## BeCdSe$_2$ (#122)
PET-OMAD-S (machine-learned potential) results
elastic modulus C$_{44}$: 37.80 GPa
Poisson's ratio (Voigt–Reuss–Hill average): 0.304
longitudinal sound velocity v$_l$ (polycrystalline): 4.313 km s⁻¹
polycrystalline shear wave velocity: 2.289 km s⁻¹
θ$_D$^el: 273.1 K

## TiMo2Al2 (P4/mbm)
MACE-MPA-0 (machine-learned potential) results
elastic modulus C$_{44}$: 103.4 GPa
Poisson's ratio (Voigt–Reuss–Hill average): 0.327
longitudinal sound velocity v$_l$ (polycrystalline): 7.187 km s⁻¹
polycrystalline shear wave velocity: 3.644 km s⁻¹
θ$_D$^el: 488.2 K

## Cs$_2$NaNbSe$_4$ (#121)
SevenNet-0 (machine-learned potential) results
elastic modulus C$_{44}$: 3.34 GPa
Poisson's ratio (Voigt–Reuss–Hill average): 0.335

## LaAuAgGe$_2$ (#119)
MACE-MPA-0 (machine-learned potential) results
elastic modulus C$_{44}$: 34.31 GPa
Poisson's ratio (Voigt–Reuss–Hill average): 0.321
longitudinal sound velocity v$_l$ (polycrystalline): 3.740 km s⁻¹
polycrystalline shear wave velocity: 1.922 km s⁻¹
θ$_D$^el: 231.2 K

## Ag$_3$NbSe$_4$ (#215)
DFT-PBEsol results
elastic modulus C$_{44}$: 8.49 GPa
Poisson's ratio (Voigt–Reuss–Hill average): 0.294
longitudinal sound velocity v$_l$ (polycrystalline): 2.824 km s⁻¹
polycrystalline shear wave velocity: 1.527 km s⁻¹
θ$_D$^el: 166.8 K

## Cu$_3$VS$_3$Se (#160)
PET-MAD-S 1.6 (machine-learned potential) results
elastic modulus C$_{44}$: 32.56 GPa
Poisson's ratio (Voigt–Reuss–Hill average): 0.267
longitudinal sound velocity v$_l$ (polycrystalline): 4.282 km s⁻¹
polycrystalline shear wave velocity: 2.415 km s⁻¹
θ$_D$^el: 293.5 K

## CdZn$_5$S$_4$Te$_2$ (#156)
PET-MAD-S 1.6 (machine-learned potential) results
elastic modulus C$_{44}$: 19.57 GPa
Poisson's ratio (Voigt–Reuss–Hill average): 0.316
longitudinal sound velocity v$_l$ (polycrystalline): 4.379 km s⁻¹
polycrystalline shear wave velocity: 2.273 km s⁻¹
θ$_D$^el: 265.4 K

## Mg$_2$Hg$_2$ZnS$_5$ (#160)
PET-MAD-S 1.6 (machine-learned potential) results
elastic modulus C$_{44}$: 16.75 GPa
Poisson's ratio (Voigt–Reuss–Hill average): 0.357
longitudinal sound velocity v$_l$ (polycrystalline): 4.190 km s⁻¹
polycrystalline shear wave velocity: 1.978 km s⁻¹
θ$_D$^el: 231.8 K

## SrZr$_2$Pt$_2$ (#139)
PET-OMat-S (machine-learned potential) results
elastic modulus C$_{44}$: 30.81 GPa
Poisson's ratio (Voigt–Reuss–Hill average): 0.328
longitudinal sound velocity v$_l$ (polycrystalline): 3.930 km s⁻¹
polycrystalline shear wave velocity: 1.988 km s⁻¹
θ$_D$^el: 229.2 K

## Mg3SnTe4 (P4/mmm)
HSE12s results
elastic modulus C$_{44}$: 25.56 GPa
Poisson's ratio (Voigt–Reuss–Hill average): 0.242
longitudinal sound velocity v$_l$ (polycrystalline): 4.122 km s⁻¹
polycrystalline shear wave velocity: 2.404 km s⁻¹
θ$_D$^el: 262.3 K

## CoBi2O6 (P-31m)
DFT-HSE06 results
elastic modulus C$_{44}$: 44.40 GPa
maximum local spin moment: 2.756 μ_B
Poisson's ratio (Voigt–Reuss–Hill average): 0.332
longitudinal sound velocity v$_l$ (polycrystalline): 4.666 km s⁻¹
polycrystalline shear wave velocity: 2.340 km s⁻¹
θ$_D$^el: 335.0 K

## TaVCr$_4$Ga$_2$ (#139)
MACE-MPA-0 (machine-learned potential) results
elastic modulus C$_{44}$: 100.9 GPa
Poisson's ratio (Voigt–Reuss–Hill average): 0.279
longitudinal sound velocity v$_l$ (polycrystalline): 5.826 km s⁻¹
polycrystalline shear wave velocity: 3.224 km s⁻¹
θ$_D$^el: 445.7 K

## WMoPtAl (F-43m)
DFT-PBEsol results
elastic modulus C$_{44}$: 97.58 GPa
Poisson's ratio (Voigt–Reuss–Hill average): 0.382
longitudinal sound velocity v$_l$ (polycrystalline): 4.879 km s⁻¹
polycrystalline shear wave velocity: 2.134 km s⁻¹
θ$_D$^el: 290.8 K

## InGa$_3$P$_3$Sb (#156)
optPBE-vdW results
elastic modulus C$_{44}$: 28.37 GPa
Poisson's ratio (Voigt–Reuss–Hill average): 0.258
Vickers hardness (empirical model): 5.044 GPa
longitudinal sound velocity v$_l$ (polycrystalline): 4.761 km s⁻¹
polycrystalline shear wave velocity: 2.719 km s⁻¹
θ$_D$^el: 308.7 K

## Li$_4$CaP$_2$ (#166)
PET-OMat-S+D3(BJ) (machine-learned potential) results
elastic modulus C$_{44}$: 39.31 GPa
Poisson's ratio (Voigt–Reuss–Hill average): 0.145
longitudinal sound velocity v$_l$ (polycrystalline): 7.511 km s⁻¹
polycrystalline shear wave velocity: 4.839 km s⁻¹
θ$_D$^el: 634.7 K

## Ga$_5$P$_2$AsSb$_2$ (#160)
PET-MAD-S 1.6 (machine-learned potential) results
elastic modulus C$_{44}$: 35.00 GPa
Poisson's ratio (Voigt–Reuss–Hill average): 0.242
Vickers hardness (empirical model): 5.792 GPa
longitudinal sound velocity v$_l$ (polycrystalline): 4.735 km s⁻¹
polycrystalline shear wave velocity: 2.762 km s⁻¹
θ$_D$^el: 315.9 K